{"formula": "RbFeF4 (rubidium iron fluoride)", "sg": "No. 57", "xc": "r²SCAN+U", "D_calc [g/cm³]": 3.93, "ΔE vs. competing phases [meV/atom]": -13}